Within r2SCAN meta-GGA, SiCN2 [No. 31] (+3% biaxial strain parallel to (001)) is found to have a strain-induced change in total energy of 21.40 meV atom⁻¹ and a mean in-plane stress σ_∥ (positive = tensile) of 12.62 GPa.
Mg4TeSe3 [No. 221] (+2% biaxial strain parallel to (111)) was studied in DFT (PBEsol), where its strain-induced change in total energy equals 6.352 meV atom⁻¹ and its mean in-plane stress σ_∥ (positive = tensile) equals 2.317 GPa.